{"compound": "LaGeI", "space_group": "P-3m1, trigonal", "system": "two-dimensional (2D) nanosheet, 2-layer", "method": "r2SCAN+D3(BJ)", "remark": "doubtful", "E_vac − E_F [eV]": 4.16}
{"compound": "Ba3Mg2As4(0 1 0)", "space_group": "C2/m, monoclinic", "system": "4.5-Å-thick slab", "method": "HSE06 hybrid DFT", "theoretical minimum direct band gap [eV]": 1.026}
{"compound": "MgZr2Pd9", "space_group": "P4/mmm, tetragonal", "system": "neutral Mg_Pd center (site 2 of 4), 24-atom simulation cell", "method": "r2SCAN-L", "DOS near E_F (about ±0.4 eV) [states/eV per atom]": 0.267}
{"compound": "V2Nb2C3Si", "space_group": "P3m1, trigonal", "system": "Ta_V center (site 3 of 4), dopant: Ta, 8.33%", "method": "MS-PBEl", "DOS near E_F (about ±0.4 eV) [states/eV per atom]": 0.514}
{"compound": "Li2CaBr4", "space_group": "C2/m, monoclinic", "method": "r2SCAN meta-GGA", "m_h* (harmonic average over directions) [mₑ]": 1.143}
{"compound": "HfB2", "system": "(10-11) film, about 15 Å thick, with Ti for the outermost Hf", "method": "GGA-PBEsol", "DOS near E_F (about ±0.2 eV) [states/eV per atom]": 0.200}
{"compound": "ScOCl", "space_group": "Pmmn", "system": "sheet, 3 layers", "method": "HISS", "theoretical band gap [eV]": 6.86}
{"compound": "Fe5Ni7", "space_group": "C2/m, monoclinic", "method": "MACE-MPA-0 (machine-learned potential)", "atomic volume [Å3/atom]": 11.4}
{"compound": "Ba2MgBiO6", "space_group": "Fm-3m, cubic", "method": "r2SCAN meta-GGA", "cell parameter a [Å]": 8.344}
{"compound": "TiCrCo2", "space_group": "P4/mmm", "system": "neutral Co-on-Ti antisite, 32-atom cell", "method": "r2SCAN meta-GGA", "remark": "doubtful", "mean radial displacement of the defect's first coordination shell (positive outward) [Å]": -0.052, "greatest distance moved by any host atom [Å]": 0.055}
{"compound": "InSb3Se6", "space_group": "P2_1/m, monoclinic", "method": "N12", "remark": "doubtful", "m_h* (harmonic average over directions) [mₑ]": 0.731}
{"compound": "In2AsBi", "space_group": "I-42d, tetragonal", "system": "Cd_In center, 1 out of 16", "method": "r2SCAN meta-GGA", "remark": "doubtful: the moment doesn't fit the electron count, so bands are partly filled on this k-mesh", "total spin magnetic moment of the cell [Bohr magnetons]": 0.503, "largest local magnetic moment (spin contribution) [Bohr magnetons]": 0.051}
{"compound": "IrCu(1 0 0)", "space_group": "C2/m, monoclinic", "system": "10.7-Å-thick slab", "method": "DFT-LDA", "remark": "doubtful: it includes the strain energy of another functional's geometry", "surface energy γ [J m-2]": 2.63}
{"compound": "Pt7Ag5(1 0 0)", "space_group": "P2/m, monoclinic", "system": "5.9-Å-thick slab", "method": "BLYP", "E_vac − E_F [eV]": 4.88}
{"compound": "Zn2MnNbO6", "space_group": "P1, triclinic", "method": "r2SCANh", "atomic volume [Å3/atom]": 10.6}
{"compound": "In2GaTe2Se", "space_group": "I4mm", "system": "(100) surface, 4.2 Å film", "method": "r2SCAN meta-GGA", "average distance from each atom to its closest neighbor [Å]": 2.669, "geometric slab thickness excluding atomic radii [Å]": 4.407, "min. internuclear distance [Å]": 2.404}
{"compound": "Ti3ZnAl", "space_group": "Cmcm", "system": "(001) surface, 7.8 Å film", "method": "r2SCAN meta-GGA", "average distance from each atom to its closest neighbor [Å]": 2.725, "geometric slab thickness excluding atomic radii [Å]": 5.856, "min. internuclear distance [Å]": 2.680}
{"compound": "TlO3Br", "space_group": "R3m, rhombohedral", "method": "r2SCAN meta-GGA", "atomic volume [Å3/atom]": 17.8}
{"compound": "TlHgCl3", "space_group": "Pnma, orthorhombic", "method": "GGA-PBEsol", "atomic volume [Å3/atom]": 27.2}
{"compound": "SrLa2Ag(1 1 0)", "space_group": "P4mm, tetragonal", "system": "8.0-Å-thick slab", "method": "GGA-PBEsol", "DOS near E_F (about ±0.2 eV) [states/eV per atom]": 1.183}
{"compound": "MgMnIn4S8", "space_group": "R3m, rhombohedral", "method": "r2SCAN meta-GGA", "remark": "doubtful: it includes the strain energy of another functional's geometry", "E_f [eV/atom]": -0.95}
{"compound": "ordered Ga0.875Al0.125As", "space_group": "Fmm2, orthorhombic", "system": "Fe_Ga center (site 1 of 3), 1 out of 21", "method": "r2SCAN meta-GGA", "cell parameter a [Å]": 8.015, "cell length b [Å]": 16.02, "unit-cell parameter c [Å]": 11.33, "average distance from the dopant site to its 4 nearest neighbors [Å]": 2.429, "atomic volume change ΔΩ/Ω_0 [%]": -0.064}
{"compound": "VFeGa", "space_group": "I4mm", "system": "(110) surface, 10.0 Å film", "method": "HSE06 hybrid DFT", "E_vac − E_F [eV]": 4.60}
{"compound": "LiMgCl2Br", "space_group": "P21/m", "method": "rVV10", "bulk modulus K [GPa]": 22}
{"compound": "CaSn2Se3", "space_group": "C2/m, monoclinic", "system": "Cu_Ca center, 1 out of 5", "method": "HSE06 hybrid DFT", "theoretical width of the largest electronic gap close to E_F [eV]": 0.761, "theoretical energy gap between occupied and unoccupied states [eV]": 0.000}
{"compound": "full-Heusler ScPd2Sn(1 1 0)", "system": "4.6-Å-thick slab", "method": "r2SCAN+SOC", "DOS near E_F (about ±0.2 eV) [states/eV per atom]": 0.573}
{"compound": "Nb4ZnSnC2", "space_group": "P-6m2, hexagonal", "method": "PBEsol+DMFT", "highest long-lived on-site d-electron moment in the paramagnetic (PM) phase [Bohr magnetons]": 0.049, "largest instantaneous d-shell moment m_inst [Bohr magnetons]": 1.713, "m*/m_band": 1.081}
{"compound": "Ba2Cd2As3", "space_group": "C2/m, monoclinic", "system": "neutral Vac_As center (8-fold site), 42-atom host supercell, chemical potentials taken from the elemental phases", "method": "SOGGA11", "remark": "doubtful: it includes the strain energy of another functional's geometry", "defect formation energy [eV]": 1.40}
{"compound": "PdAu2Al6", "space_group": "C2/m", "system": "neutral Al vacancy (next to 6 Al, 2 Au and 2 Pd), 45-atom cell, from the pure elements", "method": "GAM", "remark": "doubtful: it includes the strain energy of another functional's geometry", "defect formation energy [eV]": 0.94}
{"compound": "Pb2Si5Ge3O18", "space_group": "Pm, monoclinic", "method": "HSE06 hybrid DFT", "remark": "doubtful: it includes the strain energy of another functional's geometry", "ΔH_mix relative to PbSi4O9 (P-6c2) and PbGe4O9 (P-6c2) [meV atom⁻¹]": 17.91}
{"compound": "ZrAgAl(10-10)", "space_group": "P-62m, hexagonal", "system": "11.7-Å-thick slab", "method": "r2SCAN+SOC", "DOS near E_F (about ±0.2 eV) [states/eV per atom]": 0.751}
{"compound": "Ta3WRu2(1 0 1)", "space_group": "P4/mmm, tetragonal", "system": "6.0-Å-thick slab", "method": "HISS", "E_vac − E_F [eV]": 4.35}